Computed values

Calculations on Cu4Zr2TeS5 (space group Cm) with r2SCAN meta-GGA yield a formation energy from the elements of -1.0 eV atom⁻¹.
Calculations on the CaAuSb(10-10) surface (space group P63mc) (16.1 Å slab) with r2SCAN meta-GGA yield a CBM depth below vacuum of 3.9 eV.
Calculations on the (10-10) surface of SrIn5 (space group P6/mmm) (9.0 Å film) with BLYP yield a DOS within ~0.2 eV of E_F of 0.451 states/eV per atom.
Calculations on a neutral vacant La site (VLa) in LaCr2Si2C (space group P4/mmm) (24-atom supercell) with GGA-PBEsol yield a DOS within ~0.4 eV of E_F of 0.693 states/eV per atom, a spin polarization P close to the Fermi level of 5.59 %, a M_tot per cell of 3.697 Bohr magnetons and a max. atomic spin moment m_s of 0.466 Bohr magnetons.
Calculations on Hf5NbRu6 (space group Immm) with DFT-LDA yield a DOS within ~0.4 eV of E_F of 0.579 states/eV per atom.
Calculations on a neutral vacant Al site (VAl) in Zr3Co2PdAl3 (space group P31m) (27-atom supercell) with r2SCAN meta-GGA yield an average displacement of first-nearest-neighbor atoms away from the defect site of -0.020 Å and a largest displacement magnitude among host-lattice atoms of 0.343 Å.
With r2SCAN+D3(BJ), we obtain for a sheet of HRhS2 (space group Pmn21) (2 layers thick) a CBM depth below vacuum of 4.9 eV.
With vdW-DF-C09, we obtain for the (10-10) surface of ScZn2 (space group P63/mmc) (13.5 Å film) (remark: doubtful: it includes the strain energy of another functional's geometry) a surface energy of 1.9 J m-2.